Computed values

1. In<sub>5</sub>GaP<sub>2</sub>As<sub>4</sub> in P4mm, no. 99, under 4.5 GPa: WC near-Fermi-level density of states (DOS, window half-width ≈ 0.4 eV) 0.459 states/eV per atom
2. CuV<sub>2</sub>O<sub>6</sub> in P-1, no. 2: HSE largest O–ligand distance in the first coordination shell 1.974 Å
3. NiAu<sub>5</sub>In<sub>4</sub> in C2/m, no. 12: GGA-PBEsol near-Fermi-level density of states (DOS, window half-width ≈ 0.2 eV) 0.423 states/eV per atom
4. CoCuP in F-43m, no. 216: optPBE-vdW minimum optical phonon frequency ω<sub>min</sub> at the Γ point (imaginary modes negative) 203.7 cm⁻¹
5. SrLi<sub>2</sub>Pd in Cmcm, no. 63, in the unit cell of SrMg<sub>2</sub>Pd: HSE calculated band-gap energy 0.00 eV
6. Hf<sub>2</sub>Se<sub>5</sub>S in Pm, no. 6, in the unit cell of Ti<sub>2</sub>Se<sub>5</sub>S: r2SCAN+D3(BJ) near-Fermi-level density of states (DOS, window half-width ≈ 0.2 eV) 0.133 states/eV per atom
7. NiAuAgIn<sub>2</sub> in P3m1, no. 156, -3% strain applied along the [11-20] axis: HSE calculated band-gap energy 0.00 eV
8. Si<sub>5</sub>Ge<sub>3</sub>Sn<sub>2</sub> in Cm, no. 8: r²SCAN calculated lowest direct band-gap energy E<sub>dir</sub> 0.560 eV
9. Zr<sub>6</sub>Mo in R-3, no. 148: GGA-PBEsol near-Fermi-level density of states (DOS, window half-width ≈ 0.2 eV) 1.218 states/eV per atom
10. Ni<sub>3</sub>Pd<sub>2</sub>Al in C2/m, no. 12: LDA (remark: doubtful: it includes the strain energy of another functional's geometry) enthalpy of formation -0.24 eV atom⁻¹
11. CdZnGeSe<sub>4</sub> in I-4, no. 82, -3% isotropic strain within the (001) plane: MACE-MPA-0 (machine-learned potential) cell volume per atom 26.1 A^3/atom
12. MgCdSSe in R3m: HSE electron effective mass m* 0.19 mₑ
13. ZnGaAlS<sub>4</sub> in I-4, no. 82, -2.4% isotropic strain within the (001) plane: PBEsol+D3(BJ) (remark: doubtful) hole effective mass (harmonic mean over directions) 0.551 mₑ
14. KLiCdO2 in C2/m: GGA-PBEsol enthalpy of formation -1.37 eV atom⁻¹
15. C<sub>5</sub>H<sub>5</sub>BrNO<sub>4</sub>Re in P-1, no. 2, under 3 GPa: r2SCAN+D3(BJ) minimum optical phonon frequency ω<sub>min</sub> at the Γ point (imaginary modes negative) 32.07 cm⁻¹
16. V<sub>3</sub>MnGa<sub>2</sub>C<sub>2</sub> in P3m1, no. 156: WC calculated band-gap energy 0.00 eV